Simulation summary

According to r2SCAN on HSE06 geometries, the carbon–vacancy complex (C_{Al}–V_{Al}) in alpha-aluminum oxide (space group R-3c, #167) (charge +1, spin 3/2, about C1 symmetry, nucleus: Al with 6 O at 1.89 to 1.95 Å, part of the defect, 3.71 Å from the atom with the most spin) (remark: a state with opposed spins is lower; the ground state is unsure) has an e²qQ/h of ²⁷Al of 3.46 MHz and a N↑ − N↓ in the atom's Voronoi cell of 0.000 electrons. According to HSE06 hybrid DFT, the oxygen–vacancy complex (O_{N}–V_{Al}) in 2H-aluminum nitride (charge 0, spin 1, about Cs symmetry, nucleus: Al with 4 N at 1.87 to 1.89 Å, 1.87 Å from the atom with the most spin, mean of 2 alike, the lower in isotropic coupling's size of 2 such) (remark: the sign means little, as η is near 1) has an e²qQ/h of ²⁷Al of 2.65 MHz and a nuclear quadrupole coupling asymmetry η of 0.91.